HSE06 run on ferroelectric orthorhombic HfO₂, (F_{O}–Y_{Hf}) defect complex, charge -1, spin 1/2, on the O site with 3 Hf at a mean 2.10 Å, about C1 symmetry, nucleus: O with 4 Hf at 2.12 to 2.21 Å, 2.13 Å from the atom with the most spin (remark: this charge is never the stable one; the electron may be partly the host's own) finished: Fermi contact hyperfine coupling a_iso of ¹⁷O = -10.5 MHz, anisotropic ¹⁷O hyperfine coupling constant b (A∥ = a + 2b) = -7.44 MHz, ¹⁷O CQ = 0.85 MHz, asymmetry parameter η = 0.87, spin density integrated over the atom's Voronoi cell = 0.097 electrons, net s-electron spin within the atom's projector augmented-wave sphere = 0.001 electrons
HSE06-D3(BJ)//r²SCAN+rVV10 run on (101) surface of α-cristobalite SiO₂ with 4.9 Q³ silanols per nm², reaction O-SiH2(NHtBu)* + N2O → O-SiH(NHtBu)(OH)* + N2 (oxidant's insertion; following O-H* + SiH2(NHtBu)2 → O-SiH2(NHtBu)* + tBuNH2; the grafted Si is bonded to one O of the surface), calculated in a cell of 1.63 square nanometers (remark: not checked against measurements) finished: binding energy of the reactant to the surface (negative if bound) = -0.27 eV, ΔE_rxn (separated reactants → separated products) = -4.29 eV, net energy change for adsorption plus surface reaction, starting from separated reactants and excluding product desorption = -4.44 eV, desorption energy of the gas-phase product = 0.15 eV
r²SCAN+rVV10 run on hydroxylated α-Al₂O₃(0001) slab bearing 15.3 bridging OH per square nanometer of surface, band of the bend of OH bonded to two Al (mixed with the wag of CH2 bonded to C and Ru; the 2nd highest in wavenumber of 3 such; one mode per cell) at the reacting site after the step Ru(dmbd)(CO)3 → Ru(dmbd)(CO)2* + CO (dmbd = 2,3-dimethylbutadiene), cell covering 1.4 square nanometres (remark: not checked against measurements; the product may have lower forms) finished: out-of-plane IR intensity per cell = 2.5 km/mol